Calculated properties

When an H atom (neighbours Ga at 1.57 Å (which has 4 O); nearest O at 2.70 and 2.79 Å) at an O vacancy holding one H (charge -1; as H on metal; the missing O was bonded to 2 Ga and 1 Zn; nearest metals Zn at 1.5 Å, Ga at 1.7 Å, Ga at 2.1 Å, In at 3.3 Å and In at 3.8 Å) in amorphous InGaZnO4 of low density (5.24 g/cm³) is calculated with LAK on r2SCAN geometries (remark: such values missed their lab check, which had only other elements; a learned potential made the glass; metals trap two of the electrons, and in HSE06 such forms are almost never as stable as charge +1), the quadrupole coupling C_Q of ²H is 0.073 MHz and the field-gradient asymmetry η is 0.06.